Task: estimate the HSE06 result for TlAg3S2 [P-3m1].
Answer: computed band gap 2.18 eV

Task: estimate the RPBE against the same structure result for LiLuO2 [I41/amd] (compare: structure).
Answer: relative energy ΔE_RPBE with respect to the trial's reported lower-energy structure 4 meV/atom